Calculated properties

Crystal; Case; Functional; Smallest bond length between Si of the adsorbate and Ru of the surface [angstrom]; Smallest bond length between H of the adsorbate and Ru of the surface [angstrom]; Length of the longest Si-H bond within the adsorbed species [angstrom]
SiH3 on O/Ru(0001) at an O precoverage of 7.9 atoms/nm²; 1.02 nm² surface supercell; rev-vdW-DF2; 2.34; 1.73; 1.75